In7GaP8 (space group F-43m), In vacancy, site 4a at 0 0 0 / HSE06 (remark: further charges may be stable) / transition level (3-/+) above Ev 1.23 eV / transition level (3-/+) below Ec 0.18 eV
Bi2Si3O9 (space group P63/m), Sn on Bi's site / HSE06 / donor level (0/+) above Ev 1.91 eV / donor ionization energy (0/+) 3.17 eV / acceptor ionization energy (-/0) 2.30 eV / acceptor level (-/0) below Ec 2.79 eV
monoclinic NiHf2P(001) slab (space group P21/m), Hf-terminated, with P beneath / r²SCAN / work function Φ 2.80 eV
SmIr2Si2 (space group I4/mmm), dilute P solute / r²SCAN (remark: it replaces Si) / solution energy E_sol at solute saturation 0.25 eV / solute relaxation volume -2.3 Å³ per solute atom
cubic InAuZr (space group F-43m), Zr vacancy (VZr) / r²SCAN with HSE06 band edges / acceptor ionization energy (-/0) 0.19 eV / acceptor level (-/0) below Ec 0.49 eV
monoclinic C9H10AgNO2(011) slab (space group P21), H-terminated, with H, a half layer of H and C2H beneath, from the bulk band edges / HSE06 / electron affinity 1.34 eV
CaCo2Si2 (space group I4/mmm), (103) surface, ending in Co over Si / r²SCAN / work function Φ 3.85 eV
Sb3AsS6 (space group Pmc21) / r²SCAN+rVV10 / energy above the convex hull 20 meV per atom / cohesive energy (E_coh) 3.25 eV atom⁻¹ / crystal density 4.38 g/cm3 / formation energy per atom including spin-orbit coupling -0.254 eV atom⁻¹